When the 12 non-hydroxyl O atoms (those within 4 Å of the defect) at interstitial H (charge +1; as a hydroxyl; nearest metals In at 2.5 Å, In at 2.7 Å, In at 2.8 Å, Zn at 2.9 Å and Zn at 3.1 Å) in amorphous mixed oxide of indium, gallium and zinc in the atomic proportions 2:1:3 is calculated with r²SCAN (remark: not checked against measurements; a learned potential made the glass; without the cell's charged background, about 0.2 eV higher per unit of positive charge), the initial-state contribution to the mean oxygen 1s binding-energy shift from the same atoms in the absence of the defect is 0.06 eV.
We ran r²SCAN on the 11 O atoms (those within 4 Å of the defect) at an O vacancy (charge +2; the missing O was bonded to 4 In; nearest metals In at 2.4 Å, In at 2.4 Å, In at 2.6 Å, In at 2.7 Å and Ga at 3.3 Å) in amorphous mixed oxide of indium, gallium and zinc in the atomic proportions 3:2:1 (remark: not checked against measurements; a learned potential made the glass; includes a lasting rearrangement of the glass; without the cell's charged background, about 0.2 eV higher per unit of positive charge) and found that its initial-state contribution to the mean oxygen 1s binding-energy shift from the same atoms in the absence of the defect is 0.06 eV.
When the 12 O atoms (those within 4 Å of the defect) at an O vacancy holding one H (charge +1; as H on metal; the missing O was bonded to 2 Ga and 1 Zn; nearest metals Ga at 1.8 Å, Zn at 2.1 Å, Ga at 2.8 Å, Zn at 2.9 Å and Ga at 3.2 Å) in amorphous Ga-Zn oxide (Ga:Zn = 1:1) is calculated with r²SCAN (remark: not checked against measurements; a learned potential made the glass; without the cell's charged background, about 0.2 eV higher per unit of positive charge), the initial-state contribution to the mean oxygen 1s binding-energy shift from the same atoms in the absence of the defect is 0.06 eV.
We ran r²SCAN on the 14 O atoms (those within 4 Å of the defect) at an O vacancy (charge +2; the missing O was bonded to 2 In, 1 Ga and 1 Zn; nearest metals In at 2.0 Å, Zn at 2.0 Å, In at 2.4 Å, Ga at 2.6 Å and Ga at 3.6 Å) in amorphous mixed oxide of indium, gallium and zinc in the atomic proportions 2:3:1 (remark: not checked against measurements; a learned potential made the glass; without the cell's charged background, about 0.2 eV higher per unit of positive charge) and found that its initial-state contribution to the mean oxygen 1s binding-energy shift from the same atoms in the absence of the defect is 0.10 eV.
We ran r²SCAN on the 12 O atoms (those within 4 Å of the defect) at an O vacancy (charge +2; the missing O was bonded to 1 In and 3 Zn; nearest metals Zn at 2.0 Å, Zn at 2.0 Å, In at 2.4 Å, Zn at 2.5 Å and Zn at 2.9 Å) in amorphous mixed oxide of indium, gallium and zinc in the atomic proportions 1:3:6 (remark: not checked against measurements; a learned potential made the glass; without the cell's charged background, about 0.2 eV higher per unit of positive charge) and found that its initial-state contribution to the mean oxygen 1s binding-energy shift from the same atoms in the absence of the defect is 0.23 eV.
We ran r²SCAN on the 12 O atoms (those within 4 Å of the defect) at interstitial H (charge -1; as H on metal; nearest metals In at 1.8 Å, In at 2.0 Å, Ga at 2.7 Å, In at 3.5 Å and In at 3.6 Å) in amorphous indium-gallium oxide (2:1 In:Ga) (remark: not checked against measurements; a learned potential made the glass; usually not the lowest form at this charge; includes a lasting rearrangement of the glass; without the cell's charged background, about 0.2 eV higher per unit of positive charge) and found that its initial-state contribution to the mean oxygen 1s binding-energy shift from the same atoms in the absence of the defect is -0.08 eV.
When the 12 O atoms (those within 4 Å of the defect) at an O vacancy (charge +2; the missing O was bonded to 3 Ga; nearest metals Ga at 2.2 Å, Ga at 2.3 Å, Ga at 2.4 Å, Ga at 2.9 Å and Ga at 3.3 Å) in amorphous gallium-zinc oxide (5:1 Ga:Zn) is calculated with r²SCAN (remark: not checked against measurements; a learned potential made the glass; without the cell's charged background, about 0.2 eV higher per unit of positive charge), the initial-state contribution to the mean oxygen 1s binding-energy shift from the same atoms in the absence of the defect is 0.43 eV.
When the 14 O atoms (those within 4 Å of the defect) at an O vacancy with one H 2.2 Å away (charge -1; as H on metal; the missing O was bonded to 2 In and 1 Ga; the metals nearest to the vacant site are In at 1.4 Å, In at 1.9 Å, Ga at 2.9 Å, Zn at 3.0 Å and Ga at 3.1 Å) in a-InGaZnO₄ at a low density of 5.53 g/cm³ is calculated with r²SCAN (remark: not checked against measurements; a learned potential made the glass; it may ionize in a larger cell; metals trap two of the electrons, and in HSE06 such forms are almost never as stable as charge +1; without the cell's charged background, about 0.2 eV higher per unit of positive charge), the initial-state contribution to the mean oxygen 1s binding-energy shift from the same atoms in the absence of the defect is -0.22 eV.
We ran r²SCAN on the 11 non-hydroxyl O atoms (those within 4 Å of the defect) at interstitial H (charge +1; as a hydroxyl; nearest metals Ga at 2.5 Å, Zn at 2.6 Å, Zn at 2.9 Å, Zn at 2.9 Å and Zn at 3.0 Å) in amorphous gallium-zinc oxide (1:5 Ga:Zn) (remark: not checked against measurements; a learned potential made the glass; without the cell's charged background, about 0.2 eV higher per unit of positive charge) and found that its initial-state contribution to the mean oxygen 1s binding-energy shift from the same atoms in the absence of the defect is 0.16 eV.
When the 14 O atoms (those within 4 Å of the defect) at an O vacancy (charge +2; the missing O was bonded to 1 In and 2 Ga; nearest metals Ga at 2.5 Å, In at 2.7 Å, In at 3.4 Å, Ga at 3.6 Å and Ga at 3.7 Å) in amorphous In-Ga oxide (In:Ga = 1:5) is calculated with r²SCAN (remark: not checked against measurements; a learned potential made the glass; includes a lasting rearrangement of the glass; without the cell's charged background, about 0.2 eV higher per unit of positive charge), the initial-state contribution to the mean oxygen 1s binding-energy shift from the same atoms in the absence of the defect is -0.21 eV.
When the 11 O atoms (those within 4 Å of the defect) at an O vacancy holding one H (charge +1; as H on metal; the missing O was bonded to 3 In and 1 Ga; nearest metals Ga at 1.9 Å, In at 2.2 Å, In at 2.3 Å, In at 2.7 Å and Zn at 3.0 Å) in amorphous In-Ga-Zn oxide (In:Ga:Zn = 3:1:2) is calculated with r²SCAN (remark: not checked against measurements; a learned potential made the glass; without the cell's charged background, about 0.2 eV higher per unit of positive charge), the initial-state contribution to the mean oxygen 1s binding-energy shift from the same atoms in the absence of the defect is 0.09 eV.
We ran r²SCAN on the 14 O atoms (those within 4 Å of the defect) at an O vacancy holding one H (charge -1; as H on metal; the missing O was bonded to 3 In and 1 Ga; nearest metals Ga at 1.9 Å, In at 2.4 Å, In at 2.6 Å, In at 2.7 Å and In at 3.1 Å) in amorphous In-Ga oxide (In:Ga = 1:1) (remark: not checked against measurements; a learned potential made the glass; it may ionize in a larger cell; metals trap two of the electrons, and in HSE06 such forms are almost never as stable as charge +1; includes a lasting rearrangement of the glass; without the cell's charged background, about 0.2 eV higher per unit of positive charge) and found that its initial-state contribution to the mean oxygen 1s binding-energy shift from the same atoms in the absence of the defect is 0.21 eV.
We ran r²SCAN on the 10 O atoms (those within 4 Å of the defect) at interstitial H (charge -1; as H on metal; nearest metals Ga at 1.5 Å, Ga at 2.6 Å, Zn at 2.9 Å, Zn at 3.0 Å and Ga at 3.1 Å) in amorphous Ga-Zn oxide (Ga:Zn = 1:2) (remark: not checked against measurements; a learned potential made the glass; usually not the lowest form at this charge; includes a lasting rearrangement of the glass; without the cell's charged background, about 0.2 eV higher per unit of positive charge) and found that its initial-state contribution to the mean oxygen 1s binding-energy shift from the same atoms in the absence of the defect is -0.29 eV.
We ran r²SCAN on the 13 O atoms (those within 4 Å of the defect) at an O vacancy (charge +2; the missing O was bonded to 3 Ga; nearest metals Ga at 1.9 Å, Ga at 2.1 Å, Ga at 2.4 Å, Ga at 3.3 Å and Ga at 3.3 Å) in amorphous mixed oxide of indium, gallium and zinc in the atomic proportions 1:3:2 (remark: not checked against measurements; a learned potential made the glass; includes a lasting rearrangement of the glass; without the cell's charged background, about 0.2 eV higher per unit of positive charge) and found that its initial-state contribution to the mean oxygen 1s binding-energy shift from the same atoms in the absence of the defect is 0.02 eV.
We ran r²SCAN on the 13 O atoms (those within 4 Å of the defect) at an O vacancy (charge 0; the missing O was bonded to 2 Ga and 2 Zn; nearest metals Ga at 1.6 Å, Ga at 1.8 Å, Zn at 2.5 Å, Zn at 2.6 Å and Zn at 2.8 Å) in amorphous gallium-zinc oxide (2:1 Ga:Zn) (remark: not checked against measurements; a learned potential made the glass) and found that its initial-state contribution to the mean oxygen 1s binding-energy shift from the same atoms in the absence of the defect is 0.03 eV.
When the 12 non-hydroxyl O atoms (those within 4 Å of the defect) at interstitial H (charge +1; as a hydroxyl; nearest metals Ga at 2.4 Å, Zn at 2.4 Å, Ga at 2.9 Å, Zn at 3.0 Å and In at 3.3 Å) in amorphous mixed oxide of indium, gallium and zinc in the atomic proportions 2:1:2 is calculated with r²SCAN (remark: not checked against measurements; a learned potential made the glass; without the cell's charged background, about 0.2 eV higher per unit of positive charge), the initial-state contribution to the mean oxygen 1s binding-energy shift from the same atoms in the absence of the defect is 0.07 eV.